First-principles data

Calculations on the reaction Ru(CH3C(CH)C(CH2)CH3)* → Ru* + CH3C(CH)C(CH2)CH3* on Ru(10-11) with optB88-vdW//rev-vdW-DF2 (remark: the same calculation in rev-vdW-DF2 missed its lab check) yield an intrinsic activation energy of the surface step, from the adsorbed reactant of 0.40 eV.

Calculations on the surface reaction SiH$_{3}$OCH(CH$_{2}$N(CH$_{3}$)$_{2}$)(CH$_{3}$)(ads) → SiH$_{2}$OCH(CH$_{2}$N(CH$_{3}$)$_{2}$)(CH$_{3}$)(ads) + H(ads) on Cu(111) with optB88-vdW//rev-vdW-DF2 (remark: the same calculation in rev-vdW-DF2 missed its lab check; it probably has a faster way to split; DFT didn't follow the whole path) yield an intrinsic activation energy of the surface step, from the adsorbed reactant of 0.02 eV and a transition-state level on the energy profile, with the gas-phase reactant as zero of -0.73 eV.

With rev-vdW-DF2, we obtain for *CH$_{3}$CHOH → *CH$_{3}$CHO + *H over Rh(111) (remark: this method missed its lab check) an intrinsic activation energy of the surface step, from the adsorbed reactant of 0.69 eV.

With RPBE//rev-vdW-DF2, we obtain for *CH$_{3}$ → *CH$_{2}$ + *H over W(110) an intrinsic activation energy of the surface step, from the adsorbed reactant of 0.62 eV.

With optB88-vdW//rev-vdW-DF2, we obtain for the reaction Al(CH3)* → Al* + CH3* on Al/Sc-terminated Al3Sc(111) precovered with 13.8 Al per nm² (A = 1.16 nm²) (remark: the same calculation in rev-vdW-DF2 missed its lab check on clean surfaces' barriers) an intrinsic activation energy of the surface step, from the adsorbed reactant of 0.87 eV, a reverse E$_{a}$ relative to isolated adsorbed products of 0.48 eV and a ΔΔE_TS (covered − clean, each vs. gas phase) of -0.10 eV.

Calculations on *BHF → *BH + *F over Ir(111) with r2SCAN+rVV10//rev-vdW-DF2 (remark: the same calculation in rev-vdW-DF2 missed its lab check; only an estimate, as no saddle converged) yield an intrinsic activation energy of the surface step, from the adsorbed reactant of 0.78 eV.

Calculations on the reaction Mo(OH)* → MoO* + H* on Si-terminated Mo3Si(110) with rev-vdW-DF2 (remark: this method missed its lab check; the barrier may be too low, as DFT didn't follow the whole path) yield an intrinsic activation energy of the surface step, from the adsorbed reactant of 1.39 eV.

Calculations on the decomposition SiHF$_{2}$* → SiF$_{2}$* + H* over Si-terminated IrSi(011), indexed with b < a < c with r2SCAN+rVV10//rev-vdW-DF2 (remark: the same calculation in rev-vdW-DF2 missed its lab check; the barrier may be far too high, as the path may not begin at the reactant's lowest pose) yield an intrinsic activation energy of the surface step, from the adsorbed reactant of 0.45 eV.

Calculations on the reaction AlH2I* → AlH2* + I* on Al-terminated θ-CuAl2(001) with rev-vdW-DF2 (remark: this method missed its lab check) yield an intrinsic activation energy of the surface step, from the adsorbed reactant of 0.12 eV and a transition-state level on the energy profile, with the gas-phase reactant as zero of -1.81 eV.

Calculations on I loss from adsorbed SiH$_{2}$I$_{2}$ to give SiH$_{2}$I* and I* on the Ni/Si termination of NiSi(111) in the presence of preadsorbed Si (2.6 atoms nm⁻²) (A = 1.16 nm²) with RPBE//rev-vdW-DF2 (remark: the reactant is unbound in this method, so this means little) yield an intrinsic activation energy of the surface step, from the adsorbed reactant of 0.45 eV.

Calculations on Mo(NH$_{2}$)Br* → MoBr* + NH$_{2}$* on the Mo/N-terminated β-Mo$_{2}$N(001) surface with r2SCAN+rVV10//rev-vdW-DF2 (remark: the same calculation in rev-vdW-DF2 missed its lab check; the program warned about an electronic state) yield an intrinsic activation energy of the surface step, from the adsorbed reactant of 1.16 eV.

With rev-vdW-DF2, we obtain for the surface reaction cyclo[C(CH$_{2}$)CHCHCHCH](ads) → cyclo[C(CH$_{2}$)CCHCHCH](ads) + H(ads) on PtSi(011) (Si termination, b < a < c setting) (remark: this method missed its lab check; only an estimate, as no saddle converged) an intrinsic activation energy of the surface step, from the adsorbed reactant of 1.58 eV and a transition-state level on the energy profile, with the gas-phase reactant as zero of -1.23 eV.

With optB88-vdW//rev-vdW-DF2, we obtain for TaNCl* decomposition to TaCl* + N* on the N termination of ε-TaN(10-11) (remark: the same calculation in rev-vdW-DF2 missed its lab check; the saddle has no imaginary mode on a rigid slab) an intrinsic activation energy of the surface step, from the adsorbed reactant of 1.33 eV.

Calculations on the surface reaction Al(CH$_{3}$CH(CH$_{2}$)CH$_{3}$)F$_{2}$(ads) → Al(CH$_{3}$CH(CH$_{2}$)CH$_{3}$)F(ads) + F(ads) on RhAl(110) with Al/Rh termination with r2SCAN+rVV10//rev-vdW-DF2 (remark: the same calculation in rev-vdW-DF2 missed its lab check) yield an intrinsic activation energy of the surface step, from the adsorbed reactant of 0.71 eV and a transition-state level on the energy profile, with the gas-phase reactant as zero of -1.56 eV.

With optB88-vdW//rev-vdW-DF2, we obtain for dissociation of adsorbed SiH$_{2}$CH$_{2}$CHCH$_{2}$ into SiHCH$_{2}$CHCH$_{2}$* and H* on Si-terminated NiSi$_{2}$(111) (remark: the same calculation in rev-vdW-DF2 missed its lab check; the saddle is mainly another motion than the bond's breaking) an intrinsic activation energy of the surface step, from the adsorbed reactant of 0.68 eV.

Calculations on dissociation of adsorbed CH$_{3}$I into CH$_{3}$* and I* on Si-terminated TaSi$_{2}$(10-12) with RPBE//rev-vdW-DF2 yield an intrinsic activation energy of the surface step, from the adsorbed reactant of 0.77 eV and a transition-state level on the energy profile, with the gas-phase reactant as zero of 0.78 eV.

Calculations on NH$_{3}$(ad) → NH$_{2}$(ad) + H(ad) on Cp/Mo(110) (Cp precoverage 1.7 × 10¹⁴ cm⁻²) (A = 1.75 nm²) with r2SCAN+rVV10//rev-vdW-DF2 (remark: the same calculation in rev-vdW-DF2 missed its lab check on clean surfaces' barriers) yield an intrinsic activation energy of the surface step, from the adsorbed reactant of 0.77 eV and a reverse E$_{a}$ relative to isolated adsorbed products of 1.79 eV.

Calculations on SiF$_{3}$CH$_{3}$* -> SiF$_{2}$CH$_{3}$* + F* on RhSi(011) with the MnP structure, Si-terminated, in the b < a < c setting with optB88-vdW//rev-vdW-DF2 (remark: the same calculation in rev-vdW-DF2 missed its lab check) yield an intrinsic activation energy of the surface step, from the adsorbed reactant of 0.79 eV and a transition-state level on the energy profile, with the gas-phase reactant as zero of 0.37 eV.

Calculations on *CH$_{2}$NH → *CH$_{2}$N + *H over Co(0001) with RPBE//rev-vdW-DF2 yield an intrinsic activation energy of the surface step, from the adsorbed reactant of 0.78 eV and a transition-state level on the energy profile, with the gas-phase reactant as zero of 0.21 eV.

Calculations on the reaction Al(CH2CHCH2)(N(CH3)2)2* → Al(CH2CHCH2)(N(CH3)2)* + N(CH3)2* on Al/Co-terminated CoAl(110) with r2SCAN+rVV10//rev-vdW-DF2 (remark: the same calculation in rev-vdW-DF2 missed its lab check; the program warned about an electronic state; the slab's lower magnetic state isn't used) yield an intrinsic activation energy of the surface step, from the adsorbed reactant of 0.30 eV.

Calculations on the reaction Ni(Me-amd)* → Ni(CH3NC(CH3)NCH2)* + H* on Ni-terminated δ-Ni2Si(100) (axes b < a < c) (Me-amd: N,N'-dimethylacetamidinate) with rev-vdW-DF2 (remark: this method missed its lab check; the barrier may be too low, as DFT didn't follow the whole path) yield an intrinsic activation energy of the surface step, from the adsorbed reactant of 0.82 eV.

With RPBE//rev-vdW-DF2, we obtain for the surface reaction CpAl(N(CH$_{3}$)$_{2}$)2(ads) → CpAl(N(CH$_{3}$)$_{2}$)(ads) + N(CH$_{3}$)$_{2}$(ads) on Al/Ir-terminated IrAl(110) an intrinsic activation energy of the surface step, from the adsorbed reactant of 1.09 eV and a transition-state level on the energy profile, with the gas-phase reactant as zero of -0.19 eV.

With r2SCAN+rVV10//rev-vdW-DF2, we obtain for dissociation of adsorbed Al(CH$_{3}$)$_{2}$Cl into Al(CH$_{3}$)$_{2}$* and Cl* on Al-terminated RuAl(100) (remark: the same calculation in rev-vdW-DF2 missed its lab check; the top lies below the separated reactants or products) an intrinsic activation energy of the surface step, from the adsorbed reactant of 0.67 eV and a transition-state level on the energy profile, with the gas-phase reactant as zero of -1.28 eV.

With RPBE//rev-vdW-DF2, we obtain for the bond-breaking step that turns adsorbed CH$_{3}$CHCH into adsorbed CH$_{2}$CHCH plus hydrogen adatom on Al/Ni-terminated NiAl(110) an intrinsic activation energy of the surface step, from the adsorbed reactant of 1.43 eV.